crystal  space group  system  method  result
cubic PuIn3  Pm-3m  -  LDA (VWN)  density of states within about 0.4 eV of the Fermi level 1.588 states/eV per atom; largest spin moment on one atom 5.096 μB
B7N5P2  R3m  -1.5% biaxial strain in the (11-20) plane  BEEF-vdW  density of states within about 0.4 eV of the Fermi level 0.047 states/eV per atom
monoclinic TaNb2Mo2W6  Cm  -2% biaxial strain in the (100) plane  r2SCAN  density of states within about 0.4 eV of the Fermi level 0.420 states/eV per atom; energy relative to the unstrained cell 20.19 meV/atom; mean in-plane stress, positive in tension -10.12 GPa
tetragonal La2CoPt3Ge4  P-4m2  spins alternating (110) planes  PBEsol  density of states within about 0.4 eV of the Fermi level 0.561 states/eV per atom; largest spin moment on one atom 1.036 μB; energy relative to the ferromagnetic start 21.09 meV per Co atom